DFT results

1. Si (silicon), Se–Cl defect pair (Se_Si–Cl_i), lowest-energy structure taken separately for each charge: DD-r²SCAN (+/0) thermodynamic transition level above the valence band edge 1.00 eV, linear pressure coefficient of ε(+1/0) − E_VBM -11 meV/GPa, d(EC − ET)/dp, +1/0 level -6 meV/GPa